rhombohedral Th₂Co₁₅Zn₂ (R-3m, no. 166) / r2SCAN / largest atomic moment: 1.82 μB / magnetisation: 1.05 T / size of the spin polarisation at Fermi level: 53 % / lead of parallel spins over the best other order: 145 meV per magnetic atom
ScFeRh2 (P4/mmm) / PBE / largest atomic moment: 3.29 μB / magnetisation: 0.00 T / size of the spin polarisation at Fermi level: 0.0 % / lead of parallel spins over the best other order: -20 meV per magnetic atom
triclinic CuMo₂O₇ (P-1, no. 2) / r2SCAN / largest atomic moment: 0.67 μB / magnetisation: 0.00 T / lead of parallel spins over the best other order: -5 meV per magnetic atom
Mn3Fe2O2F8 (P21) / r2SCAN+U (remark: the magnetic order is undecided) / largest atomic moment: 4.23 μB / magnetisation: 0.00 T / lead of parallel spins over the best other order: -100 meV per magnetic atom